First-principles data

compound & symmetry & case & method & E$_{surf}$ [J/m2] \\
\hline
C4 Mo1 Ta1 Zr2 & #160 & (11$\bar{2}$0) surface plane, 8.0 Å slab & r2SCAN meta-GGA & 3.00 \\